{"compound": "tetragonal perovskite barium titanate", "system": "Zn incorporated on the Ba sublattice (ZnBa)", "method": "r2SCAN with HSE06 band edges + a polaron self-interaction correction", "remark": "the perfect host is probably unstable at 0 K; not converged with the cell's size; may be too deep; the host's gap is unsure; the carriers probably lie mostly on the host's atoms", "trap level E_t − E_v (+/0) [eV]": 0.58, "trap depth E_c − E_t (+/0) [eV]": 2.73}
{"compound": "an adatom of C on free-standing monolayer 2H-WS2", "method": "r2SCAN+rVV10 + SOC", "remark": "the same atoms are lower as another defect; such values missed their lab check", "trap level E_t − E_v (0/−) [eV]": 1.92, "trap depth E_c − E_t (0/−) [eV]": -0.21, "ε(0/-1) − E_vac [eV]": -3.80}
{"compound": "Ru dissolved interstitially in a-Si:H with 10% H", "system": "energetically preferred site of each cell, arithmetic mean over cells", "method": "PBEsol on r2SCAN geometries", "remark": "not checked against measurements; a learned potential made the glass; an electronic state is unsure; charge or spin leaves the guest in some cells", "trap level E_t − E_v (+/0) [eV]": 0.03}
{"compound": "diamond cubic Si", "space_group": "Fd-3m", "system": "Ag on Si's site", "measured": "Si (Fd-3m): defect level above the valence band = 0.38 eV (for Ag, donor, substitutional), defect level below the conduction band = 0.79 eV (for Ag, donor), defect level above the valence band = 0.34 eV (for Ag, 300 K, acceptor), defect level below the conduction band = 0.54 eV (single crystal, for Ag, acceptor)", "method": "r2SCAN with HSE06 band edges", "remark": "less sure for a partly filled d or f shell", "trap level E_t − E_v (+/0) [eV]": 0.43, "trap depth E_c − E_t (+/0) [eV]": 0.71, "trap level E_t − E_v (0/−) [eV]": 0.85, "trap depth E_c − E_t (0/−) [eV]": 0.30}